Q: What does DFT (PBEsol) give for As on B's site in BN in F-43m (neutral) (remark: from a small supercell, whose images affect the defect strongly)?
A: The distance from As to N (the 3 nearest N) is 1.81 Å, the stretching force constant between As and N (the 3 nearest N) is 18.9 eV/Å², the distance from As to N (the 4th nearest N) is 1.94 Å and the stretching force constant between As and N (the 4th nearest N) is 6.2 eV/Å².

Task: estimate the DFT (PBEsol) result for an arsenic interstitial defect in wurtzite aluminum nitride (charge -1).
Answer: distance from As to N (the nearest N) 1.90 Å, distance from As to Al (the nearest Al) 2.22 Å and distance from As to Al (the 2nd nearest Al) 2.24 Å